compound & space group & system & functional & remark & formation energy from the elements [eV atom⁻¹] \\
\hline
MnSnCl6 & R3 & sheet, 1 layer & rev-vdW-DF2 & - & -1.08 \\
In4N3Sb & Pmm2 & - & PBEsol+D3(BJ) & doubtful: it includes the strain energy of another functional's geometry & 0.13 \\
ScTaMo$_4$ intermetallic & F$\bar{4}$3m & - & revPBE & doubtful: it includes the strain energy of another functional's geometry & -0.02 \\
Fe$_2$Te$_3$Se & Pm & - & DFT-r2SCAN & - & -0.09 \\